Within DFT-r2SCAN, cubic PtRuAl2 (space group Fm-3m) is found to have an electronic DOS in a window of about ±0.2 eV centered on the Fermi energy of 0.276 states/eV per atom, an avg. Fermi velocity vF of 4.816 10⁵ m/s, an isotropic shear modulus μ (Hill approximation) of 104.0 GPa, a VRH-averaged elastic modulus E of 270.0 GPa, a C11 of 326.8 GPa and a C12 of 171.3 GPa.
tetragonal CaFe2Si2N (space group I4/mmm) was studied in DFT-PBEsol, where its electronic DOS in a window of about ±0.2 eV centered on the Fermi energy equals 0.422 states/eV per atom, its spin polarization P close to the Fermi level equals -15.92 % and its max. atomic spin moment ms equals 1.473 Bohr magnetons.
Ba3NF3 (space group Pm-3m) was studied in DFT-PBEsol, where its harmonic mean of the directional hole effective masses equals 0.427 mₑ, its isotropic shear modulus μ (Hill approximation) equals 28.05 GPa, its VRH-averaged elastic modulus E equals 71.69 GPa, its C11 equals 110.9 GPa and its C12 equals 25.26 GPa.
tetragonal HfZrSi2O8 (space group I-4) (+2.4% (001) biaxial strain) was studied in DFT-r2SCAN, where its (001) out-of-plane strain equals -2.088 %.
Within r2SCAN+rVV10, monoclinic TlCdFBr2 (space group P21/m) is found to have an average volume per atom of 26.8 A^3/atom.
tetragonal MgFePt2 (space group P4/mmm) was studied in PBEsol+SOC, where its electronic DOS in a window of about ±0.4 eV centered on the Fermi energy equals 0.597 states/eV per atom, its max. atomic spin moment ms equals 3.020 Bohr magnetons and its maximum absolute site-resolved orbital moment m_orb equals 0.048 Bohr magnetons.
monoclinic Ti2TaW5 (space group C2/m) was studied in DFT-PBEsol (remark: without LO-TO splitting), where its highest-frequency Γ mode without LO–TO splitting equals 295 cm^-1.
Ca2Mn4PbGe3 (space group Amm2) was studied in SOGGA, where its ΔHf equals -0.20 eV/atom.